DFT results

- bare NiAl(110) surface, Cl atom (bonded to In) of intact adsorbed InCl3, areal coverage of 1.08 per square nanometer: r²SCAN+rVV10 bond distance R(Cl–In) 2.32 Å, height relative to the topmost heavy atom of the surface before adsorption 4.3 Å